Computed values

| compound | case | theory | remark | molecular adsorption energy (negative if bound) [eV] |
|---|---|---|---|---|
| amorphous SiO2 with 4.1×10¹⁴ OH/cm² | (benzene)(1,3-cyclohexadiene)ruthenium adsorbed on a full inhibitor layer of acetic acid (bound by AcOH + OH* → C2H3O2* + H2O; 3.4 per nm²), less one molecule per cell,, surface cell area 1.45 nm² | optB88-vdW//r2SCAN+rVV10 | not checked against measurements; one patch of a glass that a learned potential made; the slab has a lower form | -0.93 |
| bare W(110) | Mo(CO)6 adsorbed on a full inhibitor layer of 1,3-dimethylimidazol-2-ylidene (bound by IMe → C5H7N2* + ½ H2; 3.4 per nm²), 1.48 nm² cell | rev-vdW-DF2//r2SCAN+rVV10 | not checked against measurements | -0.45 |
| amorphous Al2O3 with 7.2×10¹⁴ OH/cm² | SiHCl3 adsorbed, surface cell area 1.11 nm² | rev-vdW-DF2//r2SCAN+rVV10 | not checked against measurements; includes a surface proton's move; one patch of a glass that a learned potential made; the slab has a lower form | -0.85 |
| a-Si3N4 slab terminated by NH2 (4.3 nm⁻²) and NH (4.3 nm⁻²) | (cyclopentadienyl)tris(dimethylamido)hafnium adsorbed on a full inhibitor layer of benzotriazole (bound by benzotriazole + NH2* → C6H4N3* + NH3; 3.4 per nm²), surface cell area 1.16 nm² | ωB97M-V//r2SCAN+rVV10 | not checked against measurements; one patch of a glass that a learned potential made; the slab has a lower form | -0.86 |